Computed values

bare Cu(111), reaction [C5H7O2]* + Hf(NEtMe)4 → NEtMe* + [C5H7O2]Hf(NEtMe)3* (Hf(NEtMe)4 = tetrakis(ethylmethylamido)hafnium) at a full inhibitor layer of acetylacetone (enol) (bound by Hacac → C5H7O2* + ½ H2; 2.7 per nm²), less one molecule per cell,, 1.48 nm² cell, gas at 10 Pa
functional: transition-state theory on r²SCAN+rVV10
remark: not checked against measurements; a product has no bond to the surface, and might desorb; from a constrained structure, not a true saddle; with estimated vibrations
log10(k_−1/s⁻¹) for the reverse step at 250 °C: 3.8